DFT results

[r2SCAN+U] Co2Fe3Ti(PO4)6 in R3: magnetic moment per atom = 0.1 μB/atom